Compound	Symmetry	System	Method	Electron affinity (EA) [eV]
BiSbS3	No. 62	(201) surface, outermost layer S, subsurface Bi, from the bulk band edges	HSE06	4.19
Ga2AlAsTe3	No. 8	(001) surface, outermost layer a half layer of Ga, subsurface Te, from the bulk band edges	r2SCAN+rVV10	4.62